DFT results

Crystal  Case  Theory  Length of the N-N bond cleaved in the reaction [Å]  MBO(N–N), bond broken by the reaction  Cu–N distance for the shorter bond formed in the reaction [Å]  MBO of the shorter Cu–N bond formed by the reaction  Cu–N distance for the longer bond formed in the reaction [Å]  Mayer BO of the longer Cu-N bond created by the reaction
the reactant complex of the gas-phase oxidative addition Cu(acac) + N2H4 → Cu(acac)(NH2)2  singlet; acac: acetylacetonate  ωB97X-D3(BJ)  1.44  1.06  1.98  0.52  2.81  0.00